a rutile TiO$_{2}$ supercell (16 formula units) with 2 Sc and 1 Mo substituting for Ti atoms (minimum-energy configuration among those tried, full stress relaxation, space group 42, ideal-rutile a ≤ b, no domain walls, at 0 K, fixed strain) was studied in DFT (LDA) (remark: the same calculation in r2SCAN+rVV10 missed its lab check; the rutile cell can't hold a distortion that may lower it; functionals disagree over twofold along one direction; functionals give different space groups; the cell is polar, so this may be a frozen ferroelectric's response; undoped rutile TiO2 comes out much too soft), where its minimum principal static relative permittivity equals 315, its second-largest principal static dielectric constant equals 397 and its ε$_{static}$ (largest eigenvalue) equals 477.
perovskite-phase SrZrO$_{3}$ with 1 lanthanum and 1 sodium co-substituted for strontium in every 8 formula units (minimum-energy configuration among those sampled, fully optimized, Pm symmetry, a ≤ b ≤ c in pseudocubic notation, monodomain, clamped-cell response at 0 K) was studied in DFT (PBEsol) (remark: the same calculation in r2SCAN+rVV10 missed its lab check; the cell is polar, so this may be a frozen ferroelectric's response), where its minimum principal static relative permittivity equals 33.6, its second-largest principal static dielectric constant equals 36.8 and its ε$_{static}$ (largest eigenvalue) equals 40.4.
Within DFT (PBEsol), a perovskite SrZrO$_{3}$/BaZrO$_{3}$ (111) superlattice (m = 3, n = 1 alternating cation planes, zero-stress cell, space group P21, pseudocubic axes ordered a ≤ b ≤ c, one domain, 0 K, fixed strain) (remark: not checked against measurements; the cell is polar, so this may be a frozen ferroelectric's response) is found to have a minimum principal static relative permittivity of 35.8, a second-largest principal static dielectric constant of 41.9 and an ε$_{static}$ (largest eigenvalue) of 43.0.
Within r2SCAN+rVV10 with PBEsol's Born charges and ε∞, perovskite SrZrO$_{3}$ with 1 Sr replaced by Zn in a supercell of 8 formula units (stress-free cell, Pm, pseudocubic setting a ≤ b ≤ c, monodomain state at 0 K, mechanically clamped) (remark: this method missed its lab check; the cell is polar, so this may be a frozen ferroelectric's response) is found to have a minimum principal static relative permittivity of 27.5, a second-largest principal static dielectric constant of 30.5 and an ε$_{static}$ (largest eigenvalue) of 33.2.
Within DFT (LDA), Ruddlesden-Popper Sr$_{5}$Ti$_{4}$O$_{13}$ with 4 Sr replaced by Ba per 2 formula units (lowest arrangement found, stress-free, space group Fmm2, the ideal Ruddlesden-Popper cell's axes a ≤ b, single domain at 0 K and fixed strain) (remark: the same calculation in r2SCAN+rVV10 missed its lab check; a very soft mode makes the permittivity uncertain along one axis; functionals disagree on how polar it is; the cell is polar, so this may be a frozen ferroelectric's response) is found to have a minimum principal static relative permittivity of 50.3, a second-largest principal static dielectric constant of 443 and an ε$_{static}$ (largest eigenvalue) of 570.
perovskite CaTiO3 with 1 Sc for Ti and 1 interstitial H in 8 formula units (lowest arrangement found, stress-free, space group P1, pseudocubic axes a ≤ b ≤ c, single domain at 0 K and fixed strain) was studied in DFT (LDA) (remark: the same calculation in r2SCAN+rVV10 missed its lab check; the cell is polar, so this may be a frozen ferroelectric's response; r2SCAN+rVV10 overestimates undoped CaTiO3's permittivity), where its minimum principal static relative permittivity equals 70.9, its second-largest principal static dielectric constant equals 103 and its ε$_{static}$ (largest eigenvalue) equals 137.
Within DFT (LDA), perovskite SrTiO$_{3}$ with 2 Sr replaced by Pb in a supercell of 8 formula units (one SQS, relaxed to zero stress, SG Pm, axes pseudocubic with a ≤ b ≤ c, single-domain state at 0 K, constant-strain) (remark: the same calculation in r2SCAN+rVV10 missed its lab check; a very soft mode makes the permittivity uncertain along one axis; the cell is polar, so this may be a frozen ferroelectric's response; omits the quantum motion that keeps real SrTiO3 non-polar) is found to have a minimum principal static relative permittivity of 129, a second-largest principal static dielectric constant of 258 and an ε$_{static}$ (largest eigenvalue) of 840.
Within DFT (PBEsol), an anatase TiO$_{2}$ supercell of 16 formula units with 2 In and 1 Mo substituting for Ti (most stable of the configurations tested, unstressed C2 structure, axes as in ideal anatase with a ≤ b, single-domain constant-strain values at 0 K) (remark: the same calculation in r2SCAN+rVV10 missed its lab check; functionals disagree over twofold along one direction; functionals disagree on whether it's polar; the cell is polar, so this may be a frozen ferroelectric's response) is found to have a minimum principal static relative permittivity of 24.8, a second-largest principal static dielectric constant of 58.8 and an ε$_{static}$ (largest eigenvalue) of 63.3.
Within DFT (PBEsol), rutile-structured TiO$_{2}$ with 1 lanthanum substituted for titanium and 1 interstitially incorporated lithium per 16 formula units (lowest-energy configuration found, relaxed to zero stress, space group P1, ideal rutile axes with a ≤ b, single domain at 0 K and constant strain) (remark: the same calculation in r2SCAN+rVV10 missed its lab check; the rutile cell is partly reconstructed; the rutile cell can't hold a distortion that may lower it; a very soft mode makes the permittivity uncertain along one axis; the cell is polar, so this may be a frozen ferroelectric's response; undoped rutile TiO2 comes out much too soft) is found to have a minimum principal static relative permittivity of 97.7, a second-largest principal static dielectric constant of 151 and an ε$_{static}$ (largest eigenvalue) of 550.
perovskite-phase BaTiO$_{3}$ with 1 bismuth and 1 sodium co-substituted for barium in every 8 formula units (lowest-energy configuration located, stress-free, space-group symmetry P4mm, a$_{pc}$ ≤ b$_{pc}$ ≤ c$_{pc}$, clamped single domain at 0 K) was studied in DFT (LDA) (remark: the same calculation in r2SCAN+rVV10 missed its lab check; a very soft mode makes the permittivity uncertain along one axis; functionals give different space groups; the cell is polar, so this may be a frozen ferroelectric's response), where its minimum principal static relative permittivity equals 26.2, its second-largest principal static dielectric constant equals 469 and its ε$_{static}$ (largest eigenvalue) equals 469.
Within DFT (LDA), (Ca, Hf) co-substituted perovskite BaTiO$_{3}$ (2 Ca on Ba sites and 2 Hf on Ti sites per 8 formula units) (1 SQS, σ = 0, Cm, a$_{pc}$ ≤ b$_{pc}$ ≤ c$_{pc}$, monodomain, 0 K, clamped lattice) (remark: the same calculation in r2SCAN+rVV10 missed its lab check; functionals disagree over twofold along one direction; the cell is polar, so this may be a frozen ferroelectric's response) is found to have a minimum principal static relative permittivity of 25.2, a second-largest principal static dielectric constant of 137 and an ε$_{static}$ (largest eigenvalue) of 142.
Within DFT (PBEsol), perovskite-type BaTiO$_{3}$ containing 1 K on Ba sites and 1 Ta on Ti sites per 8 formula units (1 SQS, σ = 0, Cm, a$_{pc}$ ≤ b$_{pc}$ ≤ c$_{pc}$, monodomain, 0 K, clamped lattice) (remark: the same calculation in r2SCAN+rVV10 missed its lab check; the cell is polar, so this may be a frozen ferroelectric's response) is found to have a minimum principal static relative permittivity of 39.3, a second-largest principal static dielectric constant of 61.8 and an ε$_{static}$ (largest eigenvalue) of 64.4.
Within DFT (PBEsol), rutile TiO2 with 2 Ga for Ti and 1 W for Ti in 16 formula units (lowest arrangement found, stress-free, space group Fmm2, the ideal rutile cell's axes a ≤ b, single domain at 0 K and fixed strain) (remark: the same calculation in r2SCAN+rVV10 missed its lab check; a very soft mode makes the permittivity uncertain along one axis; functionals disagree over twofold along one direction; the cell is polar, so this may be a frozen ferroelectric's response; undoped rutile TiO2 comes out much too soft) is found to have a minimum principal static relative permittivity of 366, a second-largest principal static dielectric constant of 435 and an ε$_{static}$ (largest eigenvalue) of 900.